First-principles data

At the MS-PBEl level, Au5 Cu1 Mn1 (space group P4/mmm, No. 123) shows an electronic DOS in a window of about ±0.4 eV centered on the Fermi energy of 0.261 states/eV per atom and a maximum spin magnetic moment on a single atom of 4.312 μ_B.
According to DFT-PBEsol, a neutral Pb-on-Ca antisite in CaPbTi2O6 (space group P4mm) (40-atom cell) has a calculated largest Eg near the Fermi energy of 1.947 eV and a calculated E_LUMO − E_HOMO of 1.947 eV.
According to PBEsol+DMFT, a neutral vacancy on the Zn sublattice (VZn) in Ni1 Pt2 Zn1 (space group P4/mmm, No. 123) (32-atom cell) has a largest paramagnetic-state d-shell local moment at long times of 0.363 μ_B and a largest equal-time local magnetic moment of any d shell of 1.056 μ_B.
According to DFT-PBEsol, Co substituting for Rh (next to 2 Rh and 6 Sn) in Rh3Sn4 (space group R-3m) (1 in 12) has a ΔE_sub of 1.0 eV.
According to DFT-HSE06, a neutral vacancy on the Rh sublattice (VRh) in Al3 Hf2 Ni1 Rh2 Ti1 (space group Amm2, No. 38) (27-atom cell) has an electronic DOS in a window of about ±0.4 eV centered on the Fermi energy of 0.363 states/eV per atom.
According to MEAM (force field), Ca4 Mg3 (space group R-3, No. 148) has a Hill shear modulus of 16.75 GPa, a VRH Young's modulus of 42.07 GPa, a stiffness matrix element C11 of 54.82 GPa, a stiffness matrix element C12 of 17.86 GPa, a stiffness matrix element C13 of 13.73 GPa and a stiffness matrix element C33 of 58.32 GPa.
At the DFT-r2SCAN level, tavorite LiFeSO4F (space group P-1, No. 2) shows a maximum spin magnetic moment on a single atom of 3.541 μ_B.
According to DFT-PBEsol, O4 Ti1 V1 (space group Pmc2_1, No. 26) has an electronic DOS in a window of about ±0.4 eV centered on the Fermi energy of 0.244 states/eV per atom, a spin polarisation of the electronic states near the Fermi level of 67.28 % and a maximum spin magnetic moment on a single atom of 0.776 μ_B.
According to DFT-PBEsol, a neutral Ca vacancy in monazite-type CaSeO4 (space group P21/c) (24-atom cell) (remark: doubtful) has a net spin magnetisation per cell of 2 μ_B.
According to vdW-DF-cx, the (110) surface plane of S1 V1 (space group Pnma, No. 62) (6.9 Å film) (remark: doubtful: it includes the strain energy of another functional's geometry) has a γ_surf of 1.7 J m-2.
At the DFT-PBEsol level, the (110) surface plane of N1 V1 (space group I4_1md, No. 109) (6.6 Å film) shows a γ_surf of 3.5 J m-2.
At the DFT-r2SCAN level, a neutral vacancy on the Nb sublattice (VNb) in Ba3 Nb4 O12 (space group Im-3m, No. 229) (38-atom cell) shows an electronic DOS in a window of about ±0.4 eV centered on the Fermi energy of 0.237 states/eV per atom.
According to DFT-r2SCAN, the (001) surface of CrAsSe (space group P213) (12.1 Å film) has a total magnetic moment per atom of 1.0 μB/atom.
According to PET-OMAD-S (machine-learned potential), Zn substituting for Ga (ZnGa) in Ca1 Ga1 Ge1 Rh2 (space group I4mm, No. 107) (1 in 5) has a ΔE_sub of 0.9 eV.
At the DFT (LDA) level, Se1 Sn1 Te1 (space group C2/m, No. 12) shows an electronic DOS in a window of about ±0.2 eV centered on the Fermi energy of 0.457 states/eV per atom.
According to PBEsol+DMFT, the (100) surface plane of Cu1 Fe1 Sb1 (space group P4/nmm, No. 129) (9.6 Å film) has a largest paramagnetic-state d-shell local moment at long times of 2.390 μ_B and a largest equal-time local magnetic moment of any d shell of 2.622 μ_B.